LaPd2Bi (P63/mmc) by r2SCAN -> EFG tensor eigenvalue V_zz for La -1.95 ×10²¹ V/m², EFG asymmetry parameter η at the La site 0.00, size of the La NMR quadrupolar coupling C_Q 9.71 MHz, frequency of the uppermost La NQR line 2.08 MHz, EFG tensor eigenvalue V_zz for Pd 2.18 ×10²¹ V/m², EFG asymmetry parameter η at the Pd site 0.00
Mg8RuGa2 (C2/m) by r2SCAN -> width of the hyperbolic region 0.00 eV, mean ε2 over 800–2500 nm (interband only, no Drude term) 37